Calculations on an O atom (bonded to C and Al; accepting 2 H bonds from O) of intact adsorbed AlMe2(OiPr) on hydroxylated α-Al2O3(0001) slab carrying 15.3 bridging OH groups per square nanometer of surface (adsorbed at an areal density of 0.73/nm²) with PBEsol ΔSCF on r2SCAN+rVV10 geometries (remark: its lab check passed, but had no case like this) yield a core-level O 1s binding energy (from the vacuum level of the adsorbate-free surface, calibrated to one measured line) of 535.41 eV and a core-level O 1s binding-energy shift (relative to the substrate's own line) of 1.07 eV.
With PBEsol ΔSCF on r2SCAN+rVV10 geometries, we obtain for a surface O atom (bonded to Si, and to Hf of the adsorbate; 0.3 Å below the adsorbate-free surface's top heavy atom) beside the adsorbed product of the step O-Hf(OMe)3* + H2O → O-Hf(OH)(OMe)2* + MeOH (earlier: Hf(OMe)4 monomer binds at O-H and loses OMe as MeOH) on (101) surface of α-cristobalite SiO2 with a single-silanol density of 4.9 nm⁻² (adsorbed at an areal density of 0.61/nm²) (remark: its lab check passed, but had no case like this; the product may have lower forms) a core-level O 1s binding energy (from the vacuum level of the adsorbate-free surface, calibrated to one measured line) of 537.03 eV and a core-level O 1s binding-energy shift (relative to the substrate's own line) of -0.91 eV.
Calculations on an O atom (in O2S; bonded to S) of reacted SO2 (inserted into a surface Si-Si bond) on Si(100)-(2×1), with one H on each dimer atom (coverage 0.85 per nm²) with r2SCAN ΔSCF on r2SCAN+rVV10 geometries (remark: its lab check passed, but had no case like this; other products may be lower) yield a core-level O 1s binding energy (from the vacuum level of the adsorbate-free surface, calibrated to one measured line) of 535.25 eV.
With HSE06 ΔSCF on r2SCAN+rVV10 geometries, we obtain for an O atom (in C2H6HfO2; bonded to C and Hf) of the adsorbed product of the step O-H* + O-Hf(OMe)3* → (O)2Hf(OMe)2* + MeOH (earlier: Hf(OMe)4 monomer binds at O-H and loses OMe as MeOH) on hydroxylated monoclinic HfO2(-111), with 2.3 terminal OH and 2.3 bridging OH per nm² (coverage 0.76 per nm²) (remark: its lab check passed, but had no case like this; the product may have lower forms) a core-level O 1s binding energy (from the vacuum level of the adsorbate-free surface, calibrated to one measured line) of 536.65 eV and a core-level O 1s binding-energy shift (relative to the substrate's own line) of 1.45 eV.